Crystal & Space group & System & lab value & Theory & Remark & Result \\
\hline
Hf$_3$S$_4$Se$_2$ & P-3m1, #164 & - & - & HSE06@PBE & - & calculated maximum gap around the Fermi energy 0.862 eV; calculated occupied-unoccupied gap 0.862 eV \\
HgZn2S2Se & Imm2 & (100) surface, 7.9 Å film & - & HSE06@PBE & - & calculated electronic band gap 2.55 eV \\
wurtzite GaAs & P6$_3$mc, #186 & - & GaAs (zincblende, F-43m): band gap = 1.43 eV & GLLB-SC & - & calculated minimum direct band gap 0.864 eV \\
WZ AlAs & - & (10-10) face, d$_{slab}$ = 13.8 Å & AlAs (F-43m): electron affinity = 3.5 eV (300 K) & RPBE & - & electron affinity 3.72 eV \\
GeSi5C5Sn & P3m1 & B substituting for C (site 2 of 5), 20% B & - & LDA & - & electronic density of states near the Fermi level (within about 0.4 eV) 0.164 states/eV per atom \\
InGaN$_2$ & Pmc2$_1$, #26 & (010) face, d$_{slab}$ = 17.5 Å & - & LDA & doubtful: it includes the strain energy of another functional's geometry & specific surface energy 1.69 J/m² \\
Ir$_3$Pd$_2$Ni$_3$Si$_4$ & Pm, #6 & - & - & SevenNet-0 (machine-learned potential) & - & arithmetic mean of the Voigt and Reuss shear moduli 34.28 GPa; isotropic Young's modulus in the Voigt–Reuss–Hill (VRH) scheme 97.26 GPa; largest normal-mode wavenumber at the simulation cell's Brillouin-zone center 414.9 cm-1 \\
BaCd$_2$P$_2$ & P-3m1, #164 & (10-11) face, d$_{slab}$ = 6.9 Å & - & PBE0@PBE & - & electron affinity 1.97 eV \\
PtSSe & P-3m1 & sheet, 4 layers & - & PBE+D3(BJ) & - & electron affinity 4.47 eV \\
Li$_4$CaN$_2$ & I4$_1$/amd, #141 & (110) face, d$_{slab}$ = 6.6 Å & - & PBEsol & - & electron work function 3.32 eV \\
InGaAsSb & R3m, #160 & (11-20) face, d$_{slab}$ = 8.6 Å & - & PW91 & doubtful: it includes the strain energy of another functional's geometry & specific surface energy 0.27 J/m² \\
TaGe2 & P6222 & (0001) surface, 11.2 Å film & - & PET-OMat-S (machine-learned potential) & - & specific surface energy 1.48 J/m² \\